Simulation summary

Task: estimate the PBEsol result for Al3AsSb2 in Cm.
Answer: cell length a 7.348 angstrom, unit-cell parameter b 12.74 angstrom and lattice parameter c 4.250 angstrom